With r2SCAN+U, we obtain for rhombohedral Ni$_{5}$O$_{8}$ in #166 a largest atomic magnetic moment of 1.67 Bohr magnetons, a saturation magnetization of 0.00 T and an energy of the lowest non-ferromagnetic order relative to the ferromagnetic state of -106 meV per magnetic atom.

Calculations on monoclinic Li$_{2}$MnVO$_{4}$ in #7 with r2SCAN+U yield a volume per atom of 9.2 Å^3/atom.

With DFT-HSE06, we obtain for ZrNI in P21/m a computed direct gap E$_{g}$^dir of 2.70 eV.

With r2SCAN+U, we obtain for Li4Ni3F12 in P-1 a formation energy from the elements of -2.50 eV per atom.

With DFT-HSE06, we obtain for cubic ThPtPb in #216 a computed direct gap E$_{g}$^dir of 0.51 eV.

Calculations on monoclinic BiAlO$_{3}$ in #8 with an optimally tuned hybrid (PBE-based) yield a tuned amount of Fock exchange in the short range of 22.4 % and a Wannier function spread (tuning orbital) of 1.76 Å².

Calculations on monoclinic KNaMgTe$_{2}$ in #12 with DFT-PBE yield a formation energy from the elements of -0.98 eV per atom.

Calculations on tetragonal Zr$_{2}$Ti$_{2}$MoCu in #123 with DFT-r2SCAN yield a crystal density of 6.83 g/cc, an energy above the lowest-energy combination of other phases of 55 meV per atom, an E$_{coh}$ of 5.10 eV per atom and an electronic DOS g(E$_{F}$) of 1.28 per eV per atom.

Calculations on Mn2Sc7S10 in C2/m with DFT-r2SCAN yield a volume per atom of 18.4 Å^3/atom.

Calculations on monoclinic KBeP in #12 with r2SCAN+rVV10 yield a net magnetization of 0.00 Bohr magnetons per atom.

With r2SCANh, we obtain for orthorhombic KLiZnCl$_{4}$ in #23 a net magnetization of 0.00 Bohr magnetons per atom.

Calculations on Mn5Nb2O12 in R-3 with PBE+U yield a crystal density of 4.92 g/cc.